First-principles data

1. diamond cubic Si [Fd-3m], S on Si's site next to a vacancy of Si, net spin 0 μB at charge 0 and 1 μB at charge -1: HISS (remark: the spin is unsure) generalised configuration coordinate offset ΔQ between the 0 and -1 charge states 3.70 amu^½ Å, largest atomic displacement between the 0 and -1 charge states 0.39 Å
2. InGaZnO4 in the amorphous state, O atom (bonded to 2 In and 1 Ga; 3.13 Å from the defect) at an O vacancy holding two H (charge +2; as one H on metal and a hydroxyl; the missing O was bonded to 2 Ga and 1 Zn; nearest metals Ga at 2.0 Å, Zn at 2.1 Å, Ga at 2.5 Å, Ga at 3.1 Å and In at 3.4 Å): LAK on r2SCAN geometries (remark: such values missed their lab check; a learned potential made the glass) ¹⁷O quadrupole coupling C_Q (eQV_zz/h) 5.14 MHz
3. clean (0001) facet of α-phase Al2O3, reaction NH3 → NH2* + H* (dissociative adsorption), lateral cell area of 1.37 nm²: ωB97M-V//r2SCAN+rVV10 (remark: not checked against measurements) pre-reaction adsorption energy, negative when bound -1.77 eV, reaction energy with the separated reactants as the zero of energy, to the product -0.91 eV, reaction energy at the most stable site found, from separated reactants to product -1.16 eV
4. amorphous In-Zn-O with In:Zn = 1:1, 36 In atoms, pristine, quenched model 4: r²SCAN (remark: not checked against measurements; a learned potential made the glass) mean initial-state 1s binding energy of the 13 In atoms bound to 5 O minus that of all In atoms 0.17 eV, mean initial-state 1s binding energy of the 23 In atoms bound to 6 O minus that of all In atoms -0.10 eV